DFT results

## KO₆SbW in Ima2
r2SCAN results
B0: 99 GPa

## NbW4 in C2/m
r2SCAN+rVV10 results
B0: 295 GPa

## B₄Ir₄Sr in P4₂/n
r2SCAN results
B0: 230 GPa

## CoMn in P4/mmm
r2SCAN results
B0: 148 GPa

## P₂PtSi₃ in P1
r2SCAN results
B0: 134 GPa

## CuEr₂O₁₄Se₂Te₂ in P-1
r2SCAN+U results
B0: 42 GPa

## SnZnZr₆ in Fm-3m
r2SCAN results
B0: 102 GPa

## AlGeS in R-3m
r2SCAN results
B0: 31 GPa

## SSc₂Se₂ in Fddd
r2SCAN results
B0: 55 GPa

## MgMnNa₂O₄ in P2/c
r2SCAN+U results
B0: 122 GPa

## Th2NiZnGe2 in Pmm2
r2SCAN results
B0: 113 GPa

## Li₄Mn₂O₁₀Si₃ in C2/c
r2SCAN+U results
B0: 86 GPa

## Mg3Ag7Hg2 in P4/mmm
r2SCAN results
B0: 78 GPa

## Al₂Cu₉Y₃ in Immm
r2SCAN results
B0: 106 GPa

## Ba₂CoLa₂O₁₂Te₂ in R-3
r2SCAN results
B0: 108 GPa

## Fe₃Pt in Fm-3m
r2SCAN results
B0: 199 GPa